First-principles data

crystal & symmetry & case & functional & remark & net spin within the atom's Voronoi cell [electrons] \\
\hline
monoclinic hafnium oxide & - & aluminum atom occupying a hafnium lattice site next to an aluminum atom occupying a hafnium lattice site, charge -1, spin 1/2, about C1 symmetry, nucleus: Hf with 7 O at 2.03 to 2.32 Å, 4.81 Å from the atom with the most spin & DD-PBE0 on HSE06 geometries & this charge is never the stable one & 0.000 \\
4H-SiC & P63mc & Sc on Si's site next to a vacancy of C, 4H polytype, charge 0, spin 1/2, on the hexagonal site of C and the quasi-cubic site of Si, about Cs symmetry, nucleus: Si with 4 C at 1.88 to 1.91 Å, 3.0 Å from the atom with the most spin & r2SCAN on HSE06 geometries & - & 0.023 \\